At the PBEsol level, N_O (site 3 of 4) in monoclinic Bi2GeO5 (Cm) (1 out of 20) shows a net spin magnetization integrated over the cell of 1 μB and a largest local magnetic moment (spin contribution) of 0.417 μB.

At the r²SCAN level, Sc substituting for Zn in Cu2ZnSiS4 (Pmn21) (1 in 4) shows a net spin magnetization integrated over the cell of 1 μB and a largest local magnetic moment (spin contribution) of 0.524 μB.

At the PBEsol level, Pd_Ni (site 2 of 3) in rhombohedral Ba6Ni5O15 (R32) (1 out of 5) shows a net spin magnetization integrated over the cell of 2 μB and a largest local magnetic moment (spin contribution) of 1.482 μB.

At the r²SCAN+D3(BJ) level, F_O in tetragonal Fr4OCl2 (I4/mmm) (1 out of 5) (remark: doubtful: the moment doesn't fit the electron count, so bands are partly filled on this k-mesh) shows a net spin magnetization integrated over the cell of 0.749 μB and a largest local magnetic moment (spin contribution) of 0.007 μB.

According to MVS, a neutral Sr vacancy in Rb2SrCaAs2 (P-4m2) (24-atom cell) has a net spin magnetization integrated over the cell of 2 μB and a largest local magnetic moment (spin contribution) of 0.196 μB.

According to r²SCAN, Ti_Sc in monoclinic ScCu2InO4 (C2/m) (1 out of 4) has a net spin magnetization integrated over the cell of 0.938 μB and a largest local magnetic moment (spin contribution) of 0.705 μB.

At the r²SCAN+D4 level, neutral V_In (site 4 of 4) in monoclinic In2GaP2As (Cm) (36-atom supercell) (remark: doubtful: the moment doesn't fit the electron count, so bands are partly filled on this k-mesh) shows a net spin magnetization integrated over the cell of 0.626 μB and a largest local magnetic moment (spin contribution) of 0.409 μB.

At the MVS level, neutral V_Se (next to 3 Zr) in trigonal LiZrMn2Se6 (P-3m1) (30-atom supercell) (remark: doubtful) shows a net spin magnetization integrated over the cell of 21.97 μB.

At the r²SCAN level, Hg_Al in antiperovskite Y3AlC (1 out of 8) (remark: doubtful) shows a net spin magnetization integrated over the cell of 0.455 μB and a largest local magnetic moment (spin contribution) of 0.100 μB.

At the r²SCAN level, Zr substituting for Lu (site 2 of 2) in Lu2ZnO4 (C2/m) (1 in 8) shows a net spin magnetization integrated over the cell of 1 μB and a largest local magnetic moment (spin contribution) of 0.146 μB.

According to SCAN+rVV10, Nb_Sc in scheelite-type scandium vanadate (1 out of 8) has a net spin magnetization integrated over the cell of 2 μB and a largest local magnetic moment (spin contribution) of 0.911 μB.

At the PBEsol level, a neutral As-on-Mg antisite (site 1 of 3) in CsMg3CdAs3 (Pmm2) (32-atom cell) (remark: doubtful: the moment doesn't fit the electron count, so bands are partly filled on this k-mesh) shows a net spin magnetization integrated over the cell of 0.756 μB and a largest local magnetic moment (spin contribution) of 0.176 μB.